C6F15P in R-3, pressure: 6 GPa; r²SCAN+D3(BJ); calculated band gap E_g 5.01 eV